Computed values

At the r2SCAN level, BaLa2Ag3 in P4/mmm shows a states at the Fermi level of 0.89 per eV per atom.
According to r2SCAN+rVV10, Y₅SbSe₅ in C2/m has a states at the Fermi level of 0.30 per eV per atom.
At the r2SCAN+rVV10 level, the copper chromium tin telluride CuCrSnTe₄ in Imma shows a states at the Fermi level of 0.22 per eV per atom.
According to r2SCAN, intermetallic Zr₂CrZn in P4/mmm has a states at the Fermi level of 0.64 per eV per atom.
At the r2SCAN level, intermetallic Cu₃Au₂Al₂ in C2/m shows a states at the Fermi level of 0.26 per eV per atom.
At the r2SCAN level, Zr4CuInN2 in P-6m2 shows a states at the Fermi level of 0.54 per eV per atom.
According to r2SCAN+U, the lanthanum cobalt oxide La₄Co₃O₁₀ in P2₁/c has a states at the Fermi level of 0.070 per eV per atom.
At the r2SCAN level, intermetallic Y₂Zn₆Sn₃ in P6̄2m shows a states at the Fermi level of 0.20 per eV per atom.
According to r2SCAN, intermetallic Mg₂AlSn in P2₁/m has a states at the Fermi level of 0.23 per eV per atom.
According to r2SCAN, intermetallic Co₂Al₉ in P2₁/c has a states at the Fermi level of 0.23 per eV per atom.
According to r2SCAN, intermetallic Y₈ZnAl₂ in C2/m has a states at the Fermi level of 0.80 per eV per atom.
At the r2SCAN level, intermetallic YSc₂Al in Immm shows a states at the Fermi level of 1.03 per eV per atom.
According to r2SCAN, Yb3GaC in Pm-3m has a states at the Fermi level of 2.21 per eV per atom.
According to r2SCAN, Nb4GaC2Sb in P-6m2 has a states at the Fermi level of 0.34 per eV per atom.
According to r2SCAN, intermetallic Cs₈Ga₁₁ in R3̄c has a states at the Fermi level of 0.020 per eV per atom.
According to r2SCAN+rVV10, Cs2Hg2SnI4 in I4/mmm has a states at the Fermi level of 0.019 per eV per atom.
According to r2SCAN, intermetallic Zr₂Ni₂Ga in P4/mbm has a states at the Fermi level of 0.58 per eV per atom.
At the r2SCAN+rVV10 level, Ge₂IrTe₂Se₂ in C2/m shows a states at the Fermi level of 0.34 per eV per atom.
At the r2SCAN level, GdSn2 in Cmcm shows a states at the Fermi level of 0.38 per eV per atom.
According to r2SCAN, intermetallic Sc₁₁Pt₄Au₉ in Cmmm has a states at the Fermi level of 0.62 per eV per atom.
According to r2SCAN, the lanthanum europium hydride LaEuH₅ in I4₁md has a states at the Fermi level of 0.38 per eV per atom.
According to r2SCAN, intermetallic Cu₄Zn₃ in R3̄ has a states at the Fermi level of 0.25 per eV per atom.
According to r2SCAN+rVV10, Nb₃Te₄Se₂ in P3m1 has a states at the Fermi level of 0.40 per eV per atom.
According to r2SCAN+rVV10, intermetallic Ba₂Pd₄SnBi₃ in P4̄m2 has a states at the Fermi level of 0.53 per eV per atom.
According to r2SCAN, intermetallic Hf₄CoNi₃ in Pmm2 has a states at the Fermi level of 0.67 per eV per atom.
According to r2SCAN+rVV10, La4GaSbN in Cmcm has a states at the Fermi level of 0.71 per eV per atom.
At the r2SCAN level, intermetallic Ac₂AgAu₃ in Pmm2 shows a states at the Fermi level of 0.55 per eV per atom.
According to r2SCAN, Hf2FeCoRh2Al2 in P-4m2 has a states at the Fermi level of 0.16 per eV per atom.
According to r2SCAN, the barium iron nitride Ba₈Fe₃N₈ in C2/m has a states at the Fermi level of 0.17 per eV per atom.
At the r2SCAN level, intermetallic Sr₈InGa₂ in Imm2 shows a states at the Fermi level of 0.34 per eV per atom.
At the r2SCAN level, intermetallic HfCo₄Ru in F4̄3m shows a states at the Fermi level of 0.98 per eV per atom.
According to r2SCAN+rVV10, beta-HgS has a states at the Fermi level of 0.004 per eV per atom.